{"formula": "bare Mo(110) versus amorphous Si3N4 with 4.3 F and 4.3 NH per nm²", "case": "initial uptake of Mo(CO)6 with no inhibitor, precursor at 10 Pa", "xc": "transition-state theory on r2SCAN+rVV10 (no better than guessing on published processes)", "remark": "this method missed its lab check on sticking probabilities; first steps on ideal surfaces, not a film's selectivity; one patch of a glass that a learned potential made; the slab has a lower form; this approach missed its lab check on selectivity; uptake on Mo(110) may be too high", "log10 of the uptake rate on Mo(110) over that on fluorinated Si3N4 (150 °C)": 13.8, "log10 of the uptake rate on Mo(110) over that on fluorinated Si3N4 (250 °C)": 11.9, "log10 of the uptake rate on Mo(110) over that on fluorinated Si3N4 (350 °C)": 10.5}